Hf2Ta3C5 (R-3m) was studied in PET-OMat-S (machine-learned potential), where its G_Hill equals 190.1 GPa, its modulus of elasticity (Hill average) equals 464.3 GPa, its second-order elastic constant C11 equals 518.4 GPa, its second-order elastic constant C12 equals 142.2 GPa, its second-order elastic constant C13 equals 170.8 GPa and its second-order elastic constant C33 equals 492.7 GPa.

Sn substituting for Sb in In2SbBi (P4mm) (25% Sn) was studied in DFT-PBE, where its electronic density of states near the Fermi level (within about 0.4 eV) equals 0.416 states/eV per atom.

Within DFT-r2SCAN, germanium (P4_32_12, no. 96) is found to have a calculated max. energy gap near EF of 0.615 eV and a calculated ε(lowest unoccupied) − ε(highest occupied) of 0.615 eV.

The (11-20) surface plane of CdHgSe2 (P3m1, no. 156) (4.3 Å film) was studied in DFT-PBEsol, where its ionisation energy equals 5.6 eV.

Within HSE06@PBE, the (100) surface of GeSiO4 (C2/m) (13.1 Å film) is found to have a calculated E_gap of 2.1 eV.

Within DFT-PBE, a sheet of InAlTe2 (remark: doubtful) is found to have an EA of 3.5 eV.

cubic cadmium sulfide (F-43m, no. 216) was studied in DFT-PBEsol (remark: doubtful), where its unit-cell parameter a equals 5.833 angstrom. Experimentally, it has a = 5.83 Å (zincblende, 300 K).

Hf substituting for Ti in rutile TiO2 (P42/mnm) (1 in 8) was studied in PET-OMAD-S (machine-learned potential), where its substitutional energy equals -1.1 eV.

Al3In3WO12 (R3, no. 146) was studied in MACE-MPA-0 (machine-learned potential), where its polycrystalline transverse sound velocity equals 2.118 km/s and its elastic-constant Debye temperature TD equals 318.6 K.

The (11-20) surface plane of α-sodium ferrite (9.2 Å film) was studied in PET-OMat-S (machine-learned potential) (remark: not the ground state), where its E_surf equals 1.1 J m-2.

Within DFT-r2SCAN, Fe replacing Mn in Li2MgMn3O8 (R-3m, no. 166) (1 in 6) is found to have a cell spin magnetic moment of 19 μB and a maximum spin magnetic moment on a single atom of 3.168 μB.

The (0001) surface plane of α-titanium (15.8 Å film) was studied in MEAM (force field), where its E_surf equals 2.1 J m-2. In experiments on Ti (P63/mmc), the mean surface energy is 1.7 J/m².

The (0 1 0) surface plane of VMoH (Cm, no. 8) (4.7 Å film) was studied in DFT-r2SCAN (remark: doubtful: it includes the strain energy of another functional's geometry), where its E_surf equals 2.8 J m-2.

Within DFT-PBEsol, a neutral N interstitial in Ta4N5 (I4/m, no. 87) (36-atom cell, Ta-rich) is found to have an energy of formation of 4.4 eV.

Within DFT-PBE, TaNbC2 (P-6m2) is found to have a frequency of the lowest Γ-point optical mode (negative values denote imaginary frequencies) of 153.2 cm^-1.

Within DFT (LDA), Hg replacing Ga in In2GaAlAs4 (R3m, no. 160) (1 in 4) is found to have a substitutional energy of 1.2 eV.